crystal, space group, case, theory, density of states within about 0.2 eV of the Fermi energy [states/eV per atom]
CoTa2, "I4/mcm, No. 140", "(100) surface plane, thickness t = 6.1 Å", r2SCAN+rVV10, 1.127
NbYSi, "I4/mmm, No. 139", "(100) surface plane, thickness t = 7.9 Å", vdW-DF2, 1.156